compound; system; theory; remark; result
Ta(CH3OH)(CH3O)4(NH)(ads) → Ta(CH3O)4(NH)(ads) + CH3OH(ads) on ε-TaN(10-11) (N termination); -; harmonic transition-state theory on rev-vdW-DF2; "this method missed its lab check on barriers; an earlier saddle may be higher; no saddle was found on the path"; "lg(k_fwd/s⁻¹) at 200 °C 13.0; lg(k_fwd/s⁻¹) at 300 °C 13.1; lg(k_fwd/s⁻¹) at 400 °C 13.1; log₁₀(k_−1/s⁻¹), reverse step, per site with θ = 1 for each reacting adsorbate, T = 300 °C 0.0"
a shorted capacitor of polar (Pca21) HfO2 (111) between Ru(0001) electrodes; 6 cation planes thick, hcp Ru strained to fit the film, abrupt single-domain model, polarization counted from cubic fluorite, with 1/2 O added and 1/2 H added for each outermost cation at its top interface; r2SCAN+rVV10; "not checked against measurements; such voltages were far off in lab checks, mostly with the wrong sign"; built-in voltage (ΦBn,top − ΦBn,bottom)/q at D = 0 0.22 V
hydroxylated rutile SnO2(110), with 4.7 terminal OH and 4.7 bridging OH per nm²; "reaction O-Sn(NMe2)3* → O-Sn(NMe2)(NMeCH2)* + HNMe2 (hydrogen transfer between ligands; following O-H* + Sn(NMe2)4 → O-Sn(NMe2)3* + HNMe2; the grafted Sn is bonded to one O and one OH of the surface), 1.29 nm² cell"; rev-vdW-DF2//r2SCAN+rVV10; "not checked against measurements; a structure isn't fully relaxed; sensitive to the slab's thickness; the starting surface has a lower form"; reaction energy to the separated products at the best site found 1.76 eV
W at the Cu(111)/C-terminated 3C-SiC(-1-1-1) coincidence interface; one solute atom per 0.72 nm², matched at 13:9 surface cells, rotated by 13.9°, SiC strained by -1.4% and -1.4%; DFT (PBEsol); "not checked against measurements; an idealized interface, with no sites tried inside the SiC"; E_seg at the most favorable segregation site, relative to a substitutional site in bulk Cu (negative if bound) -1.00 eV